Calculated properties

Compound & Symmetry & System & Method & Remark & Result \\
\hline
CHCCHO adsorbed on the Rh (100) facet & - & - & detailed balance with unit sticking on RPBE//rev-vdW-DF2 & the same calculation in rev-vdW-DF2 missed its lab check on binding energies & log10 of the desorption rate constant in s⁻¹ (200 °C) -8.8; log10 of the desorption rate constant in s⁻¹ (300 °C) -3.9; log10 of the desorption rate constant in s⁻¹ (400 °C) -0.5 \\
monoclinic ZrO2 & P21/c & Ge on Zr's site next to Si on Zr's site, charge -1, spin 1/2, about C1 symmetry, nucleus: O with 1 Ge at 1.82 Å and 2 Zr at 2.11 to 2.18 Å, 1.82 Å from the atom with the most spin & DD-PBE0 on HSE06 geometries & this charge is never the stable one & isotropic ¹⁷O hyperfine coupling a -46.6 MHz; axial ¹⁷O hyperfine coupling b (A∥ = a + 2b) -10.6 MHz; quadrupole coupling eQVzz/h of ¹⁷O -4.80 MHz; net spin on the atom (in its Voronoi cell) 0.063 electrons \\
cubic zinc-blende Al0.67Sc0.33N with 8.33% of the cations substituted by Zn and 8.33% by Ti & - & zero external stress, random alloy modelled by one Al24Sc16Ti4Zn4N48 SQS & r2SCAN+rVV10 & - & effective coordination number of Al 4.0; mean bond length of Al 1.911 Å; effective coordination number of Sc 3.9; mean bond length of Sc 2.072 Å; effective coordination number of Zn 3.9; mean bond length of Zn 2.049 Å \\
the reaction HfHCl2* → HfHCl* + Cl* on Hf/N-terminated HfN(100) & - & - & harmonic transition-state theory on RPBE//rev-vdW-DF2 & - & log10 of the forward rate constant in s⁻¹ (200 °C) 5.4; log10 of the forward rate constant in s⁻¹ (300 °C) 6.7; log10 of the forward rate constant in s⁻¹ (400 °C) 7.5; log10 of the backward rate constant in s⁻¹ (300 °C, per site at unit coverages) 7.2 \\
4H-silicon carbide & - & vacant C site neighboring a P-on-Si substitution (Va_C–P_Si), hk configuration, Si(h) and C(k) sites, total magnetic moment 1 μ_B for q = 0 and 0 μ_B for q = -1 & DD-r2SCAN & such values missed their lab check & vertical emission energy if radiative (electron capture at charge 0) 0.32 eV; vertical photoionization energy (electron release from charge -1) 1.48 eV; vertical emission energy if radiative (hole capture at charge -1) 2.02 eV; vertical photoionization energy (hole release from charge 0) 3.18 eV \\
pseudomorphic Mg on bare cubic TaN(100) & - & - & rev-vdW-DF2 & the same calculation in r2SCAN+rVV10 missed its lab check on wetting; depends on the slab's thickness, as the crystal is unstable; a layer relaxed to another structure in this method; includes a change of the substrate itself; a soft, vacancy-free slab, unlike the real crystal & energy per atom to add monolayer 2 from the unstrained bulk metal 0.11 eV \\
[WCl2(OH)3(H2O)]⁻(aq) & - & octahedral, S = 1 & B3LYP-D4/C-PCM with no outer waters & - & shortest bond length from W to Cl 2.459 Å; longest bond length from W to Cl 2.467 Å; shortest bond length from W to hydroxide 1.944 Å; longest bond length from W to hydroxide 1.986 Å; bond length from W to water 2.311 Å \\
CaF2 bulk phase & Fm-3m & etch reaction CaF2(s) + 2 H(Me2amd)(g) → Ca(Me2amd)2(g) + 2 HF(g) (Me2amd = N,N'-dimethylacetamidinate) & r2SCAN+rVV10 & - & overall reaction energy per atom removed 5.26 eV \\
a-InZnO (In:Zn = 5:1) & - & O atom (neighbours Zn at 1.93 Å (which has 4 O), Zn at 1.99 Å (4 O), In at 2.07 Å (6 O)), undefected host, quenched structure no. 2, broadening width 1 eV, energies corrected to reproduce the experimental peak in ZnO & r2SCAN with a full core hole & not checked against measurements; a learned potential made the glass & peak cross-section of the O K-edge absorption (1st of 5 peaks) 0.89 Mb; peak cross-section of the O K-edge absorption (2nd of 5 peaks) 0.88 Mb; peak cross-section of the O K-edge absorption (3rd of 5 peaks) 0.53 Mb; peak cross-section of the O K-edge absorption (4th of 5 peaks) 0.41 Mb; peak cross-section of the O K-edge absorption (5th of 5 peaks) 0.41 Mb \\
zinc oxide & - & vacant Zn site neighboring an Ag-on-Zn substitution (Va_Zn–Ag_Zn), charge -2, spin 1/2, about Cs symmetry, nucleus: O with 3 Zn at 1.92 to 1.97 Å and 1 Ag at 2.07 Å, 2.07 Å from the atom with the most spin & HSE06 & - & isotropic ¹⁷O hyperfine coupling a -13.4 MHz; axial ¹⁷O hyperfine coupling b (A∥ = a + 2b) -12.6 MHz; quadrupole coupling eQVzz/h of ¹⁷O -0.91 MHz; field-gradient asymmetry η 0.02; net spin on the atom (in its Voronoi cell) 0.072 electrons; net s spin on the atom (in its PAW sphere) 0.002 electrons \\
θ-aluminum oxide & C2/m, no. 12 & Si-on-Al substitution (Si_Al), charge 0, spin 1/2, on the Al site with 4 O at a mean 1.77 Å, about C1 symmetry, nucleus: O with 1 Si at 1.75 Å and 3 Al at 1.99 to 2.07 Å, 1.75 Å from the atom with the most spin & DD-PBE0 on HSE06 geometries & this charge is never the stable one & isotropic ¹⁷O hyperfine coupling a -114 MHz; axial ¹⁷O hyperfine coupling b (A∥ = a + 2b) -9.82 MHz; quadrupole coupling eQVzz/h of ¹⁷O -2.98 MHz; net spin on the atom (in its Voronoi cell) 0.078 electrons \\
OH-terminated m-HfO2(-111) (terminal OH: 2.3 nm⁻², bridging OH: 2.3 nm⁻²) & - & C atom (in C4H13HfN2; bonded to 3 H and N; one of 4 alike) of the adsorbed product of the step O-Hf(NMe2)3* → O-HfH(NMe2)2* + MeN=CH2 (earlier: Hf(NMe2)4 binds at O-H and loses NMe2 as HNMe2), coverage 0.76 × 10¹⁴ cm⁻² & r2SCAN ΔSCF on r2SCAN+rVV10 geometries & not checked against measurements; the product may have lower forms & core-level C 1s binding-energy shift (relative to C bonded to 3 H and N in gaseous Hf(NMe2)4, a mean over 8 such atoms) -0.27 eV; initial-state part of the C 1s shift (relative to C bonded to 3 H and N in gaseous Hf(NMe2)4, a mean over 8 such atoms) 0.45 eV; final-state (screening) part of the C 1s shift (relative to C bonded to 3 H and N in gaseous Hf(NMe2)4, a mean over 8 such atoms) -0.72 eV \\
low-density amorphous structure of InGaZnO4 at 5.24 grams per cubic centimetre & - & Ga atom (bonded to 5 O; 3.85 Å from the defect) at an O vacancy with one H 2.4 Å away (charge -1; as H on metal; the missing O was bonded to 1 Ga and 2 Zn; the metals nearest to the vacant site are Zn at 1.5 Å, Ga at 1.6 Å, Zn at 1.6 Å, Zn at 3.5 Å and Ga at 3.6 Å) & r²SCAN & such values missed their lab check; a learned potential made the glass; metals trap two of the electrons, and in HSE06 such forms are almost never as stable as charge +1 & quadrupole coupling C_Q of ⁷¹Ga -8.4 MHz; field-gradient asymmetry η 0.76 \\
crystalline AlAs (F-43m) containing 6.25 Si_Al impurities per hundred Al sites (1.4×10²¹ cm⁻³) & - & neutral dopants arranged periodically, fixed undoped r2SCAN cell, without spin-orbit interaction & HSE06 on r2SCAN geometries & this method missed its lab check & optical effective mass (undoped host with as many electrons in rigid bands) 0.427 m_e; unscreened plasma energy (undoped host with as many electrons in rigid bands) 2.10 eV \\
(2×1)-reconstructed Ge(100) with one H on every dimer atom after H→Br exchange of 0.8 per nm² & - & reaction H(surface) + HBr(g) → Br(surface) + H2(g), 1.28 nm² supercell & rev-vdW-DF2//r2SCAN+rVV10 & r2SCAN+rVV10 missed its lab check on metals & mean reaction energy (from zero up to this coverage) -0.92 eV \\
NbAl3 & I4/mmm & D022 structure, in tension along [101], other stresses relaxed & r²SCAN & not checked against measurements & engineering tensile strain at the peak stress 17.5 % \\
a-In–Ga–Zn–O with cation ratio In:Ga:Zn = 3:1:1 & - & In atom (neighbours O at 2.09, 2.09, 2.12, 2.25, 2.37 and 2.63 Å; nearest metal Zn at 3.10 Å; 4.82 Å from the defect) at an O vacancy with one H 2.2 Å away (charge 0; as H on metal; the missing O was bonded to 2 In and 1 Ga; the metals nearest to the vacant site are In at 1.7 Å, Ga at 1.9 Å, In at 2.9 Å, Zn at 3.2 Å and In at 3.4 Å) & r²SCAN & a learned potential made the glass; it may ionize in a larger cell; this form is never the stable one in HSE06 & net s spin on the atom (in its PAW sphere) 0.006 electrons; net p spin on the atom (in its PAW sphere) 0.002 electrons; net d spin on the atom (in its PAW sphere) 0.000 electrons \\
monoclinic HfO2(001) on amorphous SiO2 & - & O atom (bonded to 4 Hf at 2.13 to 2.37 Å; 2.1 Å from the defect's centre; 5.2 Å into the monoclinic HfO2 from the interface) at an O vacancy (charge +2; 5.9 Å into the monoclinic HfO2 from the interface) in a stack & HSE06 & one small model of the interface & intrinsic-atomic-orbital (IAO) charge of O (ground state) -0.84 e \\
a-In–Ga–Zn–O with cation ratio In:Ga:Zn = 2:3:1 & - & H atom (neighbours Ga at 1.54 Å (which has 3 O); nearest O at 2.64 and 2.77 Å) at an O vacancy with one H 2.3 Å away (charge 0; as H on metal; the missing O was bonded to 2 Ga and 1 Zn; the metals nearest to the vacant site are Ga at 1.6 Å, Zn at 2.6 Å, Ga at 2.9 Å, Zn at 3.4 Å and Ga at 3.4 Å) & HSE06 on r2SCAN geometries & a learned potential made the glass; this form is never the stable one in HSE06 & net s spin on the atom (in its PAW sphere) 0.007 electrons \\
the aqueous cleavage of the Sn-O bond of Sn(OH)3-OSn(OH)3 (a cluster model of SnO2) by F⁻ & - & 3 further explicit waters, etchant at 1 mol/L, a path on which the metal first binds the new group & ωB97M-V/SMD//B3LYP-D4 & this method missed its lab check; the metal has fewer neighbors than in many solids, so may react far more easily than its film; the metal may hold too few waters; ωB97M-V's barriers on metals are below measured ones; forms with a further bridge, which can be much lower, were left out & gas-phase electronic part of the Gibbs energy barrier at 25 °C 29.2 kJ/mol; continuum solvation part of the Gibbs energy barrier at 25 °C 16.8 kJ/mol; zero-point part of the Gibbs energy barrier at 25 °C -0.3 kJ/mol; thermal enthalpy part of the Gibbs energy barrier at 25 °C -2.2 kJ/mol; entropic (-TΔS) part of the Gibbs energy barrier at 25 °C 4.3 kJ/mol \\
2H-MoS2 & P63/mmc & F on S's site next to Se on S's site, 2H polytype, at the measured lattice, charge +1 & r²SCAN & such values missed their lab check, which had only other elements & initial-state Mo 3d binding-energy shift from the perfect crystal (one atom 3.6 Å from the defect's centre, the lower in value of 2 sorts there) 0.33 eV; initial-state Mo 3d binding-energy shift from the perfect crystal (one atom 3.6 Å from the defect's centre, the higher in value of 2 sorts there) 0.72 eV; initial-state S 2p binding-energy shift from the perfect crystal (mean over 2 atoms 4.1 Å from the defect's centre, the lower in value of 2 sorts there) 0.40 eV; initial-state S 2p binding-energy shift from the perfect crystal (mean over 2 atoms 4.1 Å from the defect's centre, the higher in value of 2 sorts there) 0.48 eV; initial-state S 2p binding-energy shift from the perfect crystal (mean over 2 atoms 4.2 Å from the defect's centre) 0.33 eV; initial-state S 2p binding-energy shift from the perfect crystal (one atom 4.7 Å from the defect's centre) 0.39 eV \\
gaseous SnH(OH)3 & - & name: hydridotrihydroxotin & binary-encounter-Bethe (BEB) theory on G0W0 levels//ωB97X-D3(BJ) & not checked against measurements & electron energy at the peak of the ionization cross section 84 eV \\
Ta & Im-3m & Si on Ta's site at the ⟨100⟩ edge dislocation, Burgers vector ⟨100⟩, line along ⟨011⟩, glide plane (011), one defect per 9.3 Å of line & RPBE on PBEsol geometries & the same calculation in r2SCAN missed its lab check & binding energy to the dislocation (positive if they attract) 2.20 eV \\
gas-phase oxidative addition WCp2 + SiH2Cl2 → W(SiH2Cl)Cp2Cl & - & - & ωB97M-V//ωB97X-D3(BJ) & this method missed its lab check on transition metals' reaction enthalpies; strong spin-orbit coupling is left out & reaction enthalpy at 298 K -179.4 kJ/mol; Gibbs energy of reaction at 100 °C and 1 bar -106.2 kJ/mol; Gibbs energy of reaction at 200 °C and 1 bar -86.4 kJ/mol; Gibbs energy of reaction at 300 °C and 1 bar -66.7 kJ/mol; Gibbs energy of reaction at 400 °C and 1 bar -47.1 kJ/mol \\